With r2SCAN on r2SCAN+rVV10 geometries, we obtain for a C atom (in C4F5; bonded to 2 C and F) of reacted hexafluorobutadiene (split into C4F5 (on O) and F (on Hf)) on aminated m-HfO₂(001) with 3.8 bridging NH₂/nm² and 3.8 bridging OH/nm² (adsorbate coverage of 0.95 per nm²) (remark: the surface is metastable, as it has a lower form; other products may be lower) a ground-state partial charge on C from Bader analysis of 0.85 e, a final-state Bader charge of C, including the core-hole charge of -0.54 e and a number of electrons gained by the adsorbate on core-hole formation from Bader analysis, which overestimates the charge transfer of 0.15.
With PBEsol with a finer k-mesh on r2SCAN+rVV10 geometries, we obtain for a shorted capacitor of wurtzite Al0.67Sc0.33N (0001) on Pt(111) and under Pd(111) (8 cation planes thick, ordered alloy with zigzag chains of the rarer cation, fcc Pt and fcc Pd strained to fit the film, abrupt single-domain model, polarized away from the top interface) (remark: the same calculation in HSE06 missed its lab check) an n-type SBH (polarization away from the interface) of 1.73 eV, an n-type SBH (polarization into the interface) of 1.81 eV, a hole injection barrier at the electrode from which the polarization points away of 1.09 eV and a hole barrier height for polarization directed toward the interface of 1.00 eV.
Calculations on a 2-QL In₂S₃ film (α-In₂Se₃ prototype) with AbBcA–BaCcB stacking and an octahedral–octahedral interface (biaxial strain of +2%, stacking sequence read from the bottom up, capital letters denote anions) with r2SCAN+rVV10 (remark: not checked against measurements) yield a highest valence-band energy minus the top-side vacuum energy, at 0.41 of the way from the Γ point to the K point of -5.631 eV, a share of the VBM partial charge density in layer 1 from the bottom of 50 %, a share of the VBM partial charge density in layer 2 from the bottom of 50 %, a zone-center conduction-band minimum (CBM) measured from the upper-surface vacuum level of -4.459 eV, a layer 1 character of the conduction-band minimum (bottom layer = 1) of 54 % and a layer 2 character of the conduction-band minimum (bottom layer = 1) of 46 %.
With r2SCAN + Kubo-Greenwood on PBEsol geometries, we obtain for chromium atoms randomly occupying titanium lattice sites in TiSi₂ [Fddd, orthorhombic] (defect concentration 11.9 per 100 sites overall, 36% on the Ti sublattice, FM starting configuration, frozen lattice, orientationally averaged, 1/ρ = 1/ρ_↑ + 1/ρ_↓) (remark: spin mixing could raise it; this functional tends to overestimate metals' moments) a residual electrical resistivity of 138 micro-ohm cm and a ρ_res/c (c = defect concentration) of 12 μΩ cm per % of sites.
Calculations on the reaction SiBr2* → SiBr* + Br* on Si-terminated Mo5Si3(110) with optB88-vdW//rev-vdW-DF2 (remark: the same calculation in rev-vdW-DF2 missed its lab check) yield an energy barrier for the surface reaction from the adsorbed initial state of 0.60 eV and an apparent activation barrier, referenced to the gas-phase reactant of -2.03 eV.
Calculations on the reaction HF(g) → F(surface) + 1/2 H2(g) on Si(111):F (one F atop each top-layer Si atom) at an added F coverage of 10.4 per nm² (1.15 nm² surface cell) with HSE06//r2SCAN+rVV10 (remark: r2SCAN+rVV10 missed its lab check on metals; a rebuilt layer, which a real surface needn't reach) yield a cumulative average reaction energy up to this coverage, starting from zero of -1.01 eV.
Calculations on chlorine substituting for phosphorus in GaP (1×10²⁰ cm⁻³ neutral defects, Cl displaced from the lattice site after relaxation) with PBEsol (partly with r2SCAN force constants) + T-matrix and Boltzmann transport (remark: the same calculation in r2SCAN missed its lab check; rough, as an atom is too loosely held to be harmonic) yield a mode-averaged phonon-defect scattering rate at 0.5 THz with only the interatomic force constants (IFCs) perturbed of 0.19 ns⁻¹, a mode-averaged phonon-defect scattering rate at 1 THz with only the interatomic force constants (IFCs) perturbed of 5.0 ns⁻¹, a mode-averaged phonon-defect scattering rate at 1.5 THz with only the interatomic force constants (IFCs) perturbed of 120 ns⁻¹, a mode-averaged phonon-defect scattering rate at 2 THz with only the interatomic force constants (IFCs) perturbed of 180 ns⁻¹ and a mode-averaged phonon-defect scattering rate at 3 THz with only the interatomic force constants (IFCs) perturbed of 80 ns⁻¹.
Calculations on Au adatom on clean wz-ZnO(10-10), single-adatom limit with HSE06//r2SCAN+rVV10 (remark: the same calculation in r2SCAN+rVV10 missed its lab check on barriers) yield a minimum activation energy for surface diffusion by hopping of 0.377 eV and a ΔE_hop, second easiest direction of 0.467 eV.
With LDA, we obtain for polar orthorhombic (Pca21) HfO₂ with Nd on 6.25% of the cation sites and compensating vacancies on 1.56% of the O sites ((001) epitaxial film, biaxial strain of -2%, alloy modelled by one Hf₃₀Nd₂O₆₃ SQS, spatially uniform switching via a tetragonal structure) (remark: the same calculation in r2SCAN+rVV10 missed its lab check; the tetragonal structure is distorted; real films switch at far lower fields) an Ec,int from the path's maximum slope, forward direction of 23.2 MV/cm and an intrinsic Ec from the steepest slope of the path (backward) of 13.6 MV/cm.
With PBE0-D3(BJ)//ωB97X-D3(BJ), we obtain for gaseous PtF(acac) (name: (acetylacetonato)fluoroplatinum) (remark: not checked against measurements) an IP_vert of 8.45 eV, an adiabatic ionization energy of 8.24 eV, a vertical electron affinity (VEA) of 1.38 eV, an AEA of 1.80 eV and a vertical electron detachment energy of the anion of 2.45 eV.
Calculations on the elementary step Hf(NH₃)Br₄* → HfBr₄* + NH₃* on HfN(100) with mixed Hf/N termination with harmonic transition-state theory on RPBE//rev-vdW-DF2 (remark: a stray imaginary mode, so a lower structure may lie near; no saddle was found on the path) yield a log10 of the rate constant of the forward reaction in s⁻¹ at 200 °C of 8.9, a log10 of the rate constant of the forward reaction in s⁻¹ at 300 °C of 10.3, a log10 of the rate constant of the forward reaction in s⁻¹ at 400 °C of 11.3 and a 300 °C reverse rate constant per site at unit coverages, log10(k/s⁻¹) of 11.0.
Calculations on an In atom (with a share of the trapped electrons; neighbours O at 2.07, 2.15, 2.23 and 2.62 Å; H at 2.18 Å; nearest metal In at 2.97 Å; 1.72 Å from the defect) at an O vacancy holding one H (charge -1; as H on metal; the missing O was bonded to 4 In; nearest metals In at 1.7 Å, In at 2.4 Å, In at 2.4 Å, In at 2.8 Å and Zn at 3.4 Å) in indium zinc oxide (amorphous, 5 In per 1 Zn) with LAK on r2SCAN geometries (remark: such values missed their lab check, which had only other elements; a learned potential made the glass; metals trap two of the electrons, and in HSE06 such forms are almost never as stable as charge +1) yield a C_Q(¹¹⁵In) of -298 MHz and an electric field gradient asymmetry parameter of 0.37.
Calculations on an Al atom (bonded to 4 O at 1.76 to 1.81 Å; 2.3 Å from the defect's centre; 4.7 Å into the amorphous Al2O3 from the interface at the Ga face (0001) of GaN) at interstitial H (charge +1; 2.6 Å into the amorphous Al2O3 from the interface at the Ga face (0001) of GaN) in a stack of Al₂O₃ on (0001)-oriented GaN with HSE06 ΔSCF (remark: atoms' shifts narrowly missed their lab check; one small model of the interface; the glass has partly ordered; the frozen core made Al's shifts 12% off in test molecules) yield an Al 2p chemical shift relative to the same atom in the absence of the defect of 0.94 eV.
With LAK on r2SCAN geometries, we obtain for an O atom (bonded to 2 In and 1 Ga; 3.28 Å from the defect) at interstitial H (charge -1; as a hydroxyl; nearest metals Ga at 2.3 Å, Ga at 2.3 Å, Ga at 2.7 Å, In at 2.8 Å and In at 2.9 Å) in amorphous mixed oxide of indium, gallium and zinc in the atomic proportions 2:3:1 (remark: such values missed their lab check; a learned potential made the glass; metals trap two of the electrons, and in HSE06 such forms are almost never as stable as charge +1) a ¹⁷O quadrupole coupling constant (C_Q) of 5.03 MHz.
Calculations on a single Zn adatom on bare Ge(100), with buckled dimers (p(2×2)) (unreacted with the surface) with rev-vdW-DF2 (remark: the same calculation in r2SCAN+rVV10 missed its lab check) yield a single-atom adsorption strength relative to the gas-phase atom (higher = more strongly bound) of 0.86 eV.
Calculations on CH₃C(CH)CH₃ on Al/Ru-terminated RuAl(110) with r2SCAN+rVV10//rev-vdW-DF2 (remark: the same calculation in rev-vdW-DF2 missed its lab check; the slab's lower magnetic state isn't used) yield a formation energy ΔEf with respect to gaseous CH₄ and H₂ of 2.80 eV.